Simulation summary

| Compound | System | Theory | Remark | (0/-1) charge transition level above the VBM of 4H-SiC [eV] | (-1/-2) charge transition level above the VBM of 4H-SiC [eV] |
|---|---|---|---|---|---|
| O vacancy near the interface of SiO2 on polar 4H-SiC surfaces | amorphous SiO2 on 4H-SiC(000-1) (C face), interface no. 2, 2.5 Å from the interface into the SiO2, site with 2 Si nearest neighbours | HISS | one site in one model; one charge is only metastable; the same calculation in HSE06 missed its lab check | 4.09 | 4.65 |